{"compound": "ferroelectric orthorhombic hafnium oxide", "system": "point defect Sc_Hf, charge +1, spin 1, about C1 symmetry, nucleus: Hf with 7 O at 2.09 to 2.22 Å, 2.14 Å from the atom with the most spin", "method": "PBEsol on HSE06 geometries", "remark": "a lower, rearranged state exists; the electron may be partly the host's own; the isotropic part lacks core polarization", "isotropic ¹⁷⁷Hf hyperfine coupling a [MHz]": -7.73, "axial ¹⁷⁷Hf hyperfine coupling b (A∥ = a + 2b) [MHz]": -0.28}
{"compound": "ordered Hf0.5Zr0.5O2", "space_group": "No. 7", "system": "nearest-neighbor Al_Hf–Y_Zr pair, polar orthorhombic phase, Hf and Zr in alternate (001) planes, charge -1, spin 1/2, about C1 symmetry, nucleus: Hf with 7 O at 2.02 to 2.37 Å, 2.37 Å from the atom with the most spin", "method": "HSE06", "remark": "this charge is never the stable one; the isotropic part lacks core polarization", "isotropic ¹⁷⁷Hf hyperfine coupling a [MHz]": -12.2, "axial ¹⁷⁷Hf hyperfine coupling b (A∥ = a + 2b) [MHz]": -0.36}